Computed values

crystal; space group; system; theory; remark; result; observed
monoclinic OPb6Te5; No. 12; -1.2% biaxial strain in the (001) plane; PET-OMat-S (machine-learned potential); -; "strain energy per atom 1.199 meV atom⁻¹; mean biaxial stress (tension positive) -0.479 GPa"; -
orthorhombic C2SiSn; No. 25; -; rSCAN; -; "density of states N(E) averaged over approximately E_F ± 0.2 eV 0.312 states/eV per atom; mean magnitude of the group velocity on the Fermi surface 6.663 10⁵ m/s"; -
trigonal AlIn2N2Sb; No. 156; -; revPBE+D3(BJ); doubtful; density of states N(E) averaged over approximately E_F ± 0.2 eV 0.186 states/eV per atom; -
rhombohedral indium gallium oxide In3GaO6; No. 146; -; SevenNet-l3i5 (machine-learned potential); -; formation energy from the elements -1.61 eV atom⁻¹; -
monoclinic F2FeNiO2; No. 7; -; DFT (r2SCAN); -; highest spin magnetic moment among all atomic sites 3.680 Bohr magnetons; -
monoclinic intermetallic NiAg3Al3; No. 8; -; DFT (PBEsol); -; Ag-site bond length averaged over the 14 nearest neighbours 2.914 angstrom; -
SnGeSi2O8; P2/m; -; MACE-MPA-0+D3(BJ) (machine-learned potential); -; bulk modulus K 244 GPa; -
trigonal indium gallium selenide InGa3Se4; No. 156; -; DFT-LDA; -; lowest ω_opt(Γ) (< 0 if imaginary) 23.87 1/cm; -
rutile NbO2; P42/mnm; -; DFT (PBEsol); doubtful; "⟨d_NN⟩ 2.008 angstrom; a-axis lattice constant 4.910 angstrom; Nb-site bond length averaged over the 6 nearest neighbours 2.039 angstrom"; a = 4.846, c = 3.031 Å (rutile, high-temperature form)
Si5GeP8; Cc; -; DFT-LDA; -; directionally averaged hole effective mass (harmonic mean) 1.288 m0; -
trigonal AsGa3PSb; No. 156; -0.75% biaxial strain in the (0001) plane; DFT (PBEsol); -; relative change in the (0001) interplanar spacing 0.353 %; -
tetragonal intermetallic CoAgCu6; No. 123; -3% biaxial strain in the (001) plane; SevenNet-0 (machine-learned potential); -; "strain energy per atom 8.380 meV atom⁻¹; mean biaxial stress (tension positive) -3.889 GPa"; -
tetragonal gadolinium iron silicide GdFe2Si2; No. 139; on the lattice of GdRu2Si2; DFT (PBEsol); -; total magnetic moment per atom 1.41 μB per atom; -
tungsten telluride WTe2; -; two-dimensional structure; DFT (PBEsol); -; density of states N(E) averaged over approximately E_F ± 0.2 eV 0.160 states/eV per atom; -
wurtzite GaN; P63mc; +0.5% biaxial strain in the (0001) plane; GFN1-xTB (tight binding); -; "strain energy per atom 0.435 meV atom⁻¹; mean biaxial stress (tension positive) 1.070 GPa"; -
rhombohedral AsBrK2Li2; No. 160; -; DFT-LDA; -; calculated E_gap 0.21 eV; -
orthorhombic rubidium gold oxide RbAuO2; No. 63; +1.6% biaxial strain in the (001) plane; DFT-LDA; -; calculated E_gap 1.46 eV; -
orthorhombic tungsten molybdenum oxide WMoO6; No. 38; at 6 GPa; DFT (PBE); doubtful; ε(0) 440.1; -
tetragonal calcium nickel antimonide CaNiSb; No. 109; -; DFT (PBE); -; highest spin magnetic moment among all atomic sites 0.000 Bohr magnetons; -
trigonal AlAsIn2Sb2; No. 156; at 2 GPa; DFT (PBEsol); -; "a-axis lattice constant 4.373 angstrom; c-axis lattice parameter 10.69 angstrom; density 5.395 g/cm³; ⟨d_NN⟩ 2.609 angstrom"; -
Hf2SiN4; I-42d; -; MACE-MPA-0+D3(BJ) (machine-learned potential); -; mean atomic volume 12.1 A^3/atom; -
indium telluride InTe; -; two-dimensional structure; DFT (PBE); -; IP 5.41 eV; -
rhombohedral Cd2GeO6Sn; No. 146; -; PBEsol+D3; -; m_e* 0.18 m0; -
orthorhombic Ag2AsBiK4; No. 38; -1.5% biaxial strain in the (001) plane; DFT (PBEsol); -; "strain energy per atom 1.506 meV atom⁻¹; mean biaxial stress (tension positive) -0.500 GPa"; -
Ga6SSe2Te3; -; two-dimensional structure; HSE06@PBE; doubtful; IP 5.96 eV; -
WMoB4; P-3m1; P-3m1 order with 14% unlike pairs; DFT (PBEsol); -; mean atomic volume 9.1 A^3/atom; -
orthorhombic intermetallic AgAuSn8; No. 21; -; DFT (PBEsol); -; density of states N(E) averaged over approximately E_F ± 0.2 eV 0.448 states/eV per atom; -
monoclinic hafnium titanium nickel silicide HfTi2NiSi4; No. 6; -; PET-OMat-S (machine-learned potential); -; lowest ω_opt(Γ) (< 0 if imaginary) 111.5 1/cm; -
nickel telluride NiTe; -; two-dimensional structure, +2.4% biaxial strain in its plane; PW91+SOC; -; density of states N(E) averaged over approximately E_F ± 0.2 eV 0.916 states/eV per atom; -
tetragonal hafnium titanium zirconium oxide HfTiZr2O8; No. 111; -1% uniaxial strain along [001]; DFT (r2SCAN); -; calculated E_gap 3.89 eV; -
Mg6HgTe7; R3m; -; DFT (PBE); -; m_e* 0.12 m0; -
CdGeO2; P4mm; at 1 GPa; r2SCAN+rVV10; -; mean atomic volume 13.5 A^3/atom; -